CaYCu2Ge2 [P-3m1] by r2SCAN meta-GGA → atomic volume 19.9 Å^3/atom
BaHfSb2 [R-3m] by r²SCAN+rVV10 → atomic volume 31.8 Å^3/atom
C16H12CoN2O6 [P21/c] by r²SCAN+rVV10 → atomic volume 9.8 Å^3/atom
TaWMoCr [F-43m] by r2SCAN meta-GGA → atomic volume 15.2 Å^3/atom
MnCo5Al4 [P4/mmm] by r2SCAN meta-GGA → atomic volume 11.4 Å^3/atom
SrPtGe [I41md] by r2SCAN meta-GGA → atomic volume 23.8 Å^3/atom
NH4GaBP2O8(OH) [P21/c] by r2SCAN meta-GGA → atomic volume 9.6 Å^3/atom
KCdCrCl6 [P-31c] by r²SCAN+U+rVV10 → atomic volume 26.9 Å^3/atom